First-principles data

compound & symmetry & functional & result \\
\hline
triclinic C$_{26}$H$_{12}$N$_{4}$S$_{2}$ & P$\bar{1}$ & r²SCAN+rVV10 & field gradient Vzz (S) 18.8 ×10²¹ V/m²; field gradient's asymmetry (S) 0.93; quadrupole coupling size (S) 31.5 MHz; highest NQR line (S) 17.9 MHz \\
hexagonal Mn$_{4}$AlSiC$_{2}$ & P$\bar{6}$m2 & r2SCAN & field gradient Vzz (C) 0.42 ×10²¹ V/m²; field gradient's asymmetry (C) 0.00 \\
trigonal Cs$_{3}$RbTl$_{2}$H$_{6}$ & P$\bar{3}$m1 & r²SCAN+rVV10 & field gradient Vzz (H) 0.39 ×10²¹ V/m²; field gradient's asymmetry (H) 0.07; quadrupole coupling size (H) 0.027 MHz; highest NQR line (H) 0.021 MHz \\
trigonal La$_{2}$YSb$_{3}$ & P$\bar{3}$m1 & r²SCAN+rVV10 & field gradient Vzz (La) 0.33 ×10²¹ V/m²; field gradient's asymmetry (La) 0.00; quadrupole coupling size (La) 1.63 MHz; highest NQR line (La) 0.350 MHz; field gradient Vzz (Y) -0.21 ×10²¹ V/m²; field gradient's asymmetry (Y) 0.00 \\
K2Au2P2Se6 & C2/m & r²SCAN+rVV10 & field gradient Vzz (K) 0.187 ×10²¹ V/m²; field gradient's asymmetry (K) 0.76; quadrupole coupling size (K) 0.273 MHz; highest NQR line (K) 0.149 MHz; field gradient Vzz (P) -1.44 ×10²¹ V/m²; field gradient's asymmetry (P) 0.00 \\
orthorhombic TlBa$_{2}$AcO$_{5}$ & Cmc2$_{1}$ & r2SCAN & field gradient Vzz (Tl) -20.1 ×10²¹ V/m²; field gradient's asymmetry (Tl) 0.49; field gradient Vzz (Ac) 27.6 ×10²¹ V/m²; field gradient's asymmetry (Ac) 0.77 \\
rhombohedral NiSe & R3m & r2SCAN & field gradient Vzz (Ni) -5.06 ×10²¹ V/m²; field gradient's asymmetry (Ni) 0.19; quadrupole coupling size (Ni) 19.8 MHz; highest NQR line (Ni) 9.97 MHz; field gradient Vzz (Se) -1.70 ×10²¹ V/m²; field gradient's asymmetry (Se) 0.96 \\
orthorhombic C$_{4}$H$_{7}$ClN$_{2}$Na$_{2}$O$_{4}$S & Imma & r²SCAN+rVV10 & field gradient Vzz (Na) -0.59 ×10²¹ V/m²; field gradient's asymmetry (Na) 0.60; quadrupole coupling size (Na) 1.47 MHz; highest NQR line (Na) 0.779 MHz; field gradient Vzz (N) -6.14 ×10²¹ V/m²; field gradient's asymmetry (N) 0.41 \\
orthorhombic GdY$_{2}$SbO$_{7}$ & Cmcm & r2SCAN & field gradient Vzz (Sb) 13.5 ×10²¹ V/m²; field gradient's asymmetry (Sb) 0.29; quadrupole coupling size (Sb) 177 MHz; highest NQR line (Sb) 52.2 MHz \\
monoclinic Y$_{6}$Ge$_{3}$AsS$_{2}$ & C2/m & r2SCAN & field gradient Vzz (As) -1.94 ×10²¹ V/m²; field gradient's asymmetry (As) 0.85; quadrupole coupling size (As) 14.6 MHz; highest NQR line (As) 8.14 MHz; field gradient Vzz (S) -1.21 ×10²¹ V/m²; field gradient's asymmetry (S) 0.70 \\
orthorhombic HfCrFe & Imma & r2SCAN & field gradient Vzz (Hf) 2.69 ×10²¹ V/m²; field gradient's asymmetry (Hf) 0.54; quadrupole coupling size (Hf) 219 MHz; highest NQR line (Hf) 45.5 MHz; field gradient Vzz (Cr) -2.90 ×10²¹ V/m²; field gradient's asymmetry (Cr) 0.08 \\
Sc3MgC4 & Immm & r2SCAN & field gradient Vzz (Mg) 0.46 ×10²¹ V/m²; field gradient's asymmetry (Mg) 0.04; quadrupole coupling size (Mg) 2.19 MHz; highest NQR line (Mg) 0.657 MHz; field gradient Vzz (C) -1.67 ×10²¹ V/m²; field gradient's asymmetry (C) 0.36 \\